{"formula": "HfPtZn", "sg": "#11", "xc": "DFT (LDA)", "DOS within ~0.4 eV of EF [states/eV per atom]": 0.454}
{"formula": "NaFeS₃", "sg": "#148", "case": "+2% biaxial strain in the (0001) plane, other dimensions held", "xc": "DFT-PBEsol", "frequency of the lowest Γ-point optical mode (negative values denote imaginary frequencies) [1/cm]": 55.41}